DFT results

- amorphous InGaZnO₄ with a low mass density of 5.24 g cm⁻³, O atom (bonded to 1 In, 1 Ga and 1 Zn; 3.53 Å from the defect) at an O vacancy (charge 0; the missing O was bonded to 1 In, 1 Ga and 1 Zn; nearest metals In at 1.4 Å, Ga at 1.4 Å, Zn at 2.6 Å, Zn at 3.4 Å and Zn at 3.5 Å): LAK on r2SCAN geometries (remark: such values missed their lab check; a learned potential made the glass) ¹⁷O quadrupole coupling constant (C_Q) 4.58 MHz